Calculated properties

With r2SCAN meta-GGA, we obtain for Cu3S2 [P-42_1m, #113] a mean Bader charge (Cu) of 0.54 e and a mean Bader charge (S) of -0.80 e.